MgCdS₂ [C2/m] by r²SCAN => hole mass (along b) 0.27 m_e, hole mass (at 11° from a) 0.83 m_e, hole mass (at 11° from the normal to the ab plane) 2.7 m_e
Na₂CdO₂ [P2₁/c] by r²SCAN => hole mass (at 4° from c) 2.1 m_e, hole mass (along b) 4.8 m_e, hole mass (at 4° from the normal to the bc plane) 25 m_e
Ag₃Cr₃TiS₈ [Cm] by r²SCAN => hole mass (along b) 0.34 m_e, hole mass (at 2° from the normal to the ab plane) 0.97 m_e, hole mass (at 2° from a) 2.4 m_e
Cd2UO5 [C2/c] by r²SCAN => hole mass (along b) 1.6 m_e, hole mass (at 8° from a) 3.3 m_e, hole mass (at 8° from the normal to the ab plane) 10 m_e
LaIrO₃ [Pnma] by r²SCAN => hole mass (along b) 1.0 m_e, hole mass (along c) 1.7 m_e, hole mass (along a) 2.4 m_e
Na₂PrSmSe₄ [P2/m] by r2SCAN+rVV10 => hole mass (normal to the ab plane) 0.74 m_e, hole mass (along a) 1.5 m_e, hole mass (along b) 1.5 m_e
DyYCu₂O₂Se₂ [P4mm] by r²SCAN => hole mass (in the ab plane) 0.63 m_e, hole mass (along c) 3.0 m_e
C₁₄H₁₁N₃O₄ [P2₁] by r2SCAN+rVV10 => hole mass (along a) 0.95 m_e
Pa₂TeO₈ [C2/m] by r²SCAN => hole mass (at 21° from [10−1]) 1.2 m_e, hole mass (along b) 1.8 m_e, hole mass (at 17° from [101]) 3.9 m_e
Na3Mo(PO4)2 [P-3m1] by r2SCAN+U => hole mass (in the ab plane) 1.9 m_e
C₁₅H₁₄BrNO₄ [P1] by r2SCAN+rVV10 => hole mass (at 7° from [10−1]) 4.7 m_e, hole mass (at 24° from [101]) 9.0 m_e, hole mass (at 12° from the normal to the ac plane) 12 m_e
MnZrSnO₆ [P4₂nm] by r2SCAN+U => hole mass (in the ab plane) 1.8 m_e, hole mass (along c) 2.0 m_e
C14H10O6S [P21/m] by r2SCAN+rVV10 => hole mass (along b) 1.1 m_e, hole mass (along a) 1.4 m_e, hole mass (normal to the ab plane) 13 m_e
LiErSe2 [R-3m] by r²SCAN => hole mass (in the ab plane) 1.7 m_e, hole mass (along c) 0.37 m_e
Be₂Am₂GeO₇ [P4̄2₁m] by r²SCAN => hole mass (in the ab plane) 25 m_e, hole mass (along c) 26 m_e
Ba₂LaWO₆ [P2₁/c] by r2SCAN+U => hole mass (normal to the ab plane) 2.6 m_e, hole mass (along b) 4.2 m_e, hole mass (along a) 13 m_e
HfTaVO₆ [P4₂nm] by r2SCAN+U => hole mass (in the ab plane) 12 m_e, hole mass (along c) 29 m_e
MgCrP2O7 [P-1] by r2SCAN+U => hole mass (at 6° from [01−1]) 17 m_e, hole mass (at 13° from a) 33 m_e
PtGeS₄ [C2/m] by r2SCAN+rVV10 => hole mass (normal to the bc plane) 0.59 m_e, hole mass (along b) 0.66 m_e, hole mass (along c) 1.7 m_e
SrVO₃ [Cmcm] by r2SCAN+U => hole mass (along c) 18 m_e, hole mass (along a) 31 m_e
wurtzite beryllium selenide by r²SCAN => hole mass (in the ab plane) 0.70 m_e, hole mass (along c) 1.2 m_e
plutonium oxybromide (PuOBr) [P4/nmm] by r²SCAN => hole mass (in the ab plane) 22 m_e, hole mass (along c) 45 m_e
Ga₂Te₂BrCl [Cm] by r2SCAN+rVV10 => hole mass (along b) 0.36 m_e, hole mass (at 16° from [101]) 1.4 m_e, hole mass (at 29° from [10−1]) 2.5 m_e
CeYCu2O2Te2 [P4mm] by r²SCAN => hole mass (in the ab plane) 31 m_e
K₂Sc₂ZrTe₆ [C2/m] by r2SCAN+rVV10 => hole mass (along a) 0.24 m_e, hole mass (along b) 0.24 m_e, hole mass (normal to the ab plane) 6.5 m_e
Ta₉O₂₁(AsO₄) [I4̄] by r²SCAN => hole mass (in the ab plane) 13 m_e, hole mass (along c) 9.6 m_e
Li(NH₃)₂Cl [C2/c] by r2SCAN+rVV10 => hole mass (along c) 1.3 m_e, hole mass (normal to the bc plane) 6.2 m_e, hole mass (along b) 12 m_e
MnTe [P21/m] by r2SCAN+rVV10 => hole mass (along b) 0.23 m_e, hole mass (at 5° from c) 3.0 m_e, hole mass (at 5° from the normal to the bc plane) 12 m_e [experiment: MnTe (hexagonal, P63/mmc): hole mass = 0.25 m_e (in the basal plane)]
LiCaBrCl₂ [P2₁/m] by r2SCAN+rVV10 => hole mass (at 8° from c) 3.3 m_e, hole mass (along b) 3.7 m_e, hole mass (at 8° from the normal to the bc plane) 4.5 m_e
HgCd4S5 [R3m] by r2SCAN+rVV10 => hole mass (in the ab plane) 0.71 m_e, hole mass (along c) 29 m_e
CsLi₂I₂Cl [Cmcm] by r2SCAN+rVV10 => hole mass (along c) 0.99 m_e, hole mass (along b) 1.1 m_e, hole mass (along a) 6.5 m_e
thallium oxychloride (TlOCl) [Pmmn] by r2SCAN+rVV10 => hole mass (along b) 0.93 m_e, hole mass (along a) 3.4 m_e, hole mass (along c) 20 m_e